monoclinic hafnia in P21/c, Lu_{Hf}–Zr_{Hf} complex, defect charge 0, electron spin 1/2, point symmetry ~C1
functional: PBEsol on HSE06 geometries
net spin on all the Hf atoms: -0.04 electrons
net spin on all the Lu atoms: 0.01 electrons
net spin on all the O atoms: 1.03 electrons
net spin on all the Zr atoms: 0.00 electrons

ordered Hf0.5Zr0.5O2 in Pc, La_{Hf}–Ta_{Hf} complex, polar orthorhombic phase, alternating Hf/Zr (001) layers, charge state -1, S = 1/2, approximately C1 symmetry
functional: DD-PBE0 on HSE06 geometries
net spin on all the Hf atoms: 0.01 electrons
net spin on all the La atoms: 0.01 electrons
net spin on all the O atoms: 0.24 electrons
net spin on all the Ta atoms: 0.66 electrons
net spin on all the Zr atoms: 0.08 electrons

HfSiO4 in I41/amd, La on Hf's site next to Si on Hf's site, charge -2, spin 1/2, about C1 symmetry
functional: DD-PBE0 on HSE06 geometries
net spin on all the Hf atoms: 0.01 electrons
net spin on all the La atoms: 0.00 electrons
net spin on all the O atoms: 0.35 electrons
net spin on all the Si atoms: 0.64 electrons